[r²SCAN+rVV10] CH3-terminated a-SiO2 (a proxy for SiOCH, with Si-CH3 and OH coverages of 2.8 and 1.4 nm⁻², respectively) holding the species formed in O-H* + MoCl5 → O-MoCl4* + HCl, H2 adsorbed, 1.45 nm² surface unit cell (remark: not checked against measurements; one patch of a glass that a learned potential made; the reference surface relaxed to a lower form; the slab may have a lower form): adsorption energy for molecular (undissociated) adsorption, negative if favourable = -0.03 eV